Simulation summary

crystal & system & functional & remark & binding energy (positive if bound) relative to interstitial H 6.5 Å into the amorphous Al2O3 (Fermi level at mid-gap of monolayer MoS2) [eV] & binding energy (positive if bound) relative to interstitial H 6.5 Å into the amorphous Al2O3 (Fermi level at the CBM of monolayer MoS2) [eV] \\
\hline
an O dangling bond (backed by two Al) with added H near the interface of amorphous Al2O3 on monolayer MoS2 & 1.3 Å into the amorphous Al2O3 from interface 1 & r2SCAN+rVV10 & one site in one model; the defect moves or rebonds away from this site; a lower structure may be missing; not checked against measurements & 1.25 & 1.25 \\